Task: estimate the PET-MAD-S 1.6 (machine-learned potential) result for IrRh7 (Fm-3m, #225).
Answer: longitudinal sound velocity v_l (polycrystalline) 5.794 km/s, v_t (polycrystal) 3.376 km/s and Debye characteristic temperature from elastic data 464.7 K

Q: What does PBEsol give for Be2Zn2Te3S (Pm)?
A: The longitudinal sound velocity v_l (polycrystalline) is 4.462 km/s, the v_t (polycrystal) is 2.530 km/s and the Debye characteristic temperature from elastic data is 296.7 K.